Calculated properties

MeSH adsorbed on bare CoSi2(111), ending in a Si-Co-Si trilayer, coverage 0.91 per nm², intact by rev-vdW-DF2 → shortest bond from adsorbate S to surface Co 2.26 Å